When a Si atom (bonded to 1 H at 1.49 Å, 1 O at 1.63 Å and 2 Si at 2.29 to 2.32 Å; bonded to the added H; 2.3 Å into the Si from the interface) at an O vacancy with added H (charge 0; spin moment 1 μB; 1.1 Å into the Si from the interface) in a stack of Si(001)–SiO2 interface model 2 is calculated with r2SCAN ΔSCF on HSE06 geometries (remark: atoms' shifts narrowly missed their lab check; one small model of the interface; the mean of any spin-split line; the passivant doesn't stay bonded at the defect; the frozen core made Si's shifts 12% too large in test molecules), the Si 2p CLS vs. the average BE inside defect-free Si is 0.74 eV.